At the DFT-r2SCAN level, W2Ni8Pt [C2/m] shows a ρλ figure of merit along the worst transport axis of 28.7 ×10⁻¹⁶ Ω m².